Simulation summary

r2SCAN+rVV10 run on α-cristobalite SiO2(101) surface with 4.9 single silanol groups per nm², band of the antisymmetric C-H stretch of CH3 bonded to C (4 modes per cell) at the reacting site after the step O-H* + SiMe3(NEt2) → O-SiMe2(NEt2)* + CH4, supercell cross-section 1.6 nm² (remark: the product may have lower forms) finished: average bond length for the stretching mode = 1.093 Å, axial component of the bond's Cartesian interatomic force constant = 29.9 eV/Å²